Computed values

| Compound | Symmetry | Case | Theory | Remark | Result | measured |
|---|---|---|---|---|---|---|
| rhombohedral Fe3InO6 | No. 146 | Hg-on-In substitution (Hg_In), 1 in every 4 substituted | optB88-vdW | doubtful: the moment doesn't fit the electron count, so bands are partly filled on this k-mesh | net μ_spin per cell 16.73 μB; max. atomic spin moment ms 3.734 μB | - |
| monoclinic Mo4Nb3 | No. 12 | (110) surface, film thickness 8.7 Å | PBE | - | work function 4.06 eV | - |
| orthorhombic ordered Ta0.5Nb0.5C | No. 51 | W-on-Nb substitution (W_Nb), 1 in every 8 substituted | r2SCAN+SOC | doubtful: it includes the strain energy of another functional's geometry | substitutional energy 1.37 eV | - |
| cristobalite silicon dioxide | No. 92 | (100) surface, film thickness 5.0 Å | non-SCC DFTB (tight binding) | - | specific surface energy 0.88 J m⁻² | SiO2 (amorphous): mean surface energy = 0.259 J/m² (296 K, surface in air, HF solution calorimetry) |
| cubic calcium difluoride | No. 225 | neutral Cu in an interstitial position (Cu_i), 24-atom simulation cell | optB86b-vdW | - | net μ_spin per cell 1 μB; max. atomic spin moment ms 0.343 μB | - |
| 1T-MnLi2O2 | - | (0001) surface, film thickness 10.5 Å | PBEsol+U | - | max. atomic spin moment ms 4.552 μB | - |
| rhombohedral Zr3Si3N8 | No. 146 | neutral Cu in an interstitial position (Cu_i), 28-atom supercell, referenced to the pure elements | LDA | doubtful: it includes the strain energy of another functional's geometry | E_form 2.86 eV | - |
| gallium(III) arsenide | - | (110) film, approximately 10 Å thick, with Sb on the outermost As sites | LDA | - | computed direct band gap 0.501 eV | - |
| cubic Zr8C7N | No. 225 | - | PBE | - | ΔHf -1.05 eV/atom | - |
| monoclinic ordered W0.25Mo0.75S1.25Se0.75 | No. 8 | - | PBE+D3(BJ) | - | lattice constant a 25.31 Å; lattice parameter b 3.198 Å; c lattice constant 5.535 Å | - |
| C | Fd-3m | B substituting for C, 1 in 54 | PET-OMat-S (machine-learned potential) | - | substitutional energy 1.24 eV | - |
| orthorhombic Al2InMgSi2 | No. 31 | - | PBE+D2 | doubtful: it includes the strain energy of another functional's geometry | ΔHf 0.08 eV/atom | - |
| 2H-BaMnO3 | P63/mmc | - | r2SCAN | - | total magnetic moment per atom 0.60 μ_B/atom | - |
| rhombohedral ordered In0.5GaAl0.5O3 | No. 146 | - | SevenNet-l3i5 (machine-learned potential) | - | incompressibility 187 GPa | - |
| ZrTiN2 | P-6m2 | (11-20) surface, 6.1 Å film | PBE | doubtful: it includes the strain energy of another functional's geometry | specific surface energy 2.40 J m⁻² | - |
| monoclinic ordered Hf1.5Ti1.5N2O3 | No. 8 | neutral vacancy on the Hf sublattice (V_Hf) (site 1 of 3), 48-atom simulation cell | PBEsol | doubtful: the moment doesn't fit the electron count, so bands are partly filled on this k-mesh | net μ_spin per cell 1.69 μB; max. atomic spin moment ms 0.534 μB | - |
| orthorhombic Sc2InN3 | No. 71 | (010) surface, film thickness 6.8 Å | PBEsol | - | computed bandgap energy 1.09 eV | - |
| tetragonal ordered Zn0.5Cd0.5O | No. 115 | - | PBE | - | volumetric mass density 6.036 g/cc; mean distance to the closest neighbouring atom 2.064 Å; average nearest-neighbor distance around Zn (CN = 4) 2.014 Å; average nearest-neighbor distance around Cd (CN = 4) 2.212 Å | - |
| rhombohedral Si2CGe | No. 160 | (11-20) surface, film thickness 5.1 Å | PBEsol | - | specific surface energy 0.88 J m⁻² | - |
| monoclinic WMo2Se3Te3 | No. 8 | - | PET-OMat-S+D3(BJ) (machine-learned potential) | - | incompressibility 51 GPa | - |
| orthorhombic FeLiF4 | No. 65 | - | PET-OMat-S (machine-learned potential) | not the ground state | VRH shear modulus G 20.11 GPa; E_Hill 53.39 GPa; Poisson's ratio (Voigt–Reuss–Hill average) 0.327; polycrystalline longitudinal sound velocity 4.825 km/s; polycrystalline transverse sound velocity 2.444 km/s; Debye temperature from elastic constants 362.3 K | - |
| monoclinic Si7GeC3Sn3 | No. 8 | - | PET-MAD-S 1.6 (machine-learned potential) | - | incompressibility 88 GPa | - |
| monoclinic PtSnS4 | No. 12 | sheet, 1 layer thick | LDA | - | IP 6.26 eV | - |
| rhombohedral NaNCO | No. 160 | neutral vacancy on the Na sublattice (V_Na), 52-atom supercell, referenced to the pure elements | MACE-MPA-0 (machine-learned potential) | - | E_form 2.72 eV | - |